Q: What does harmonic transition-state theory on rev-vdW-DF2 give for CH2OH* → CHOH* + H* on Ru(0001) already carrying 3.9 × 10¹⁴ O adatoms/cm² (A = 1.02 nm²) (remark: this method missed its lab check on clean surfaces' barriers)?
A: The lg(k_fwd/s⁻¹) at 200 °C is 9.6, the lg(k_fwd/s⁻¹) at 300 °C is 10.2, the lg(k_fwd/s⁻¹) at 400 °C is 10.6 and the log10 of the reverse reaction rate per site in s⁻¹ at unit coverages and 300 °C is 7.6.

Task: estimate the harmonic transition-state theory on RPBE//rev-vdW-DF2 result for splitting of CH2NC* into co-products CH2* and CN* on the (110) face of molybdenum.
Answer: lg(k_fwd/s⁻¹) at 200 °C 7.1, lg(k_fwd/s⁻¹) at 300 °C 8.2, lg(k_fwd/s⁻¹) at 400 °C 8.9 and log10 of the reverse reaction rate per site in s⁻¹ at unit coverages and 300 °C -3.8